Calculated properties

We ran DFT-PBE on Eu2Zn2As3 (C2/m) and found that its theoretical density is 6.80 g/cm³, its decomposition energy (negative if stable) is 5 meV per atom, its E_coh per atom is 2.98 eV/atom and its density of states at the Fermi level is 0.29 per eV per atom.
We ran rev-vdW-DF2 on orthorhombic Ga1 Sb1 Te1 (No. 26) and found that its theoretical density is 5.30 g/cm³ and its decomposition energy (negative if stable) is 24 meV per atom.
We ran DFT-r2SCAN on Ni9Sn (Cmmm) and found that its theoretical density is 9.45 g/cm³, its decomposition energy (negative if stable) is 38 meV per atom, its E_coh per atom is 4.53 eV/atom and its density of states at the Fermi level is 1.02 per eV per atom.
We ran r2SCAN+U on orthorhombic Fe1 O8 Ta1 V2 (No. 71) and found that its theoretical density is 6.16 g/cm³.